Simulation summary

PBE+D3(BJ) predicts that the (010) surface of AgCuAl2 (Cm) (4.4 Å film) has a workfunction of 4.20 eV.